α-Al2O3(0001) (hydroxylated, 15.3 μ-OH/nm²), ordered monolayer of the aminosilane C10H12F5NSi (O-H* + R-SiMe2(NMe2) → O-SiMe2R* + HNMe2, R = pentafluorophenyl), surface density 2.04 molecules per nm², 2 in each cell; rev-vdW-DF2; average number of bonds between adsorbate and surface, Nb: 1 per molecule; mean Si_ads–O_surf bond length: 1.65 Å